BSe, two-dimensional crystal, two layers, turned 180°, Se over a hollow by HSE06+D3 -> computed smallest direct gap 4.007 eV, binding energy of the two layers 0.211 J/m²
AlGaSeS, two-dimensional crystal, two layers, parallel, Se over Se by r²SCAN-L -> computed smallest direct gap 2.330 eV